crystal  space group  case  theory  remark  surface energy [J/m²]
sodium aurate (NaAuO2)  Cmcm, #63  (100) facet, 5.4 Å thick  r2SCAN meta-GGA  -  0.31
TaNiGe (010) surface  Pnma, #62  5.6 Å thick  SG4  doubtful: it includes the strain energy of another functional's geometry  2.70
SrIr2CuGa4 (11-20) surface  R-3m, #166  10.6 Å thick  r2SCAN+SOC  doubtful: it includes the strain energy of another functional's geometry  1.07
Ca2AlBiO6  P21/c  (010) surface, 11.1 Å film  TM  doubtful: it includes the strain energy of another functional's geometry  1.48
lithium oxide (Li2O)  P42/mnm, #136  (110) facet, 9.1 Å thick  optB88-vdW  -  0.88
MgCd2S3 (001) surface  Immm, #71  11.3 Å thick  HSE06 hybrid DFT  -  0.65
CoPt2Ni2  R3m  (11-20) surface, 5.3 Å film  EAM (force field)  -  2.28
Pd8In (110) surface  I4/mmm, #139  5.9 Å thick  GGA-PBEsol  -  1.90
CaAu2AgZn2 (10-10) surface  P-3m1, #164  7.7 Å thick  r2SCAN+SOC  doubtful: it includes the strain energy of another functional's geometry  1.17
GaAl2P3 (110) surface  C2221, #20  10.4 Å thick  MACE-MPA-0+D3(BJ) (machine-learned potential)  -  1.77
AuAg4 (110) surface  I4/mmm, #139  8.1 Å thick  PET-OMat-S (machine-learned potential)  -  0.79
La3Zn2 (101) surface  I4/mmm, #139  11.0 Å thick  DFT-LDA  doubtful: it includes the strain energy of another functional's geometry  1.09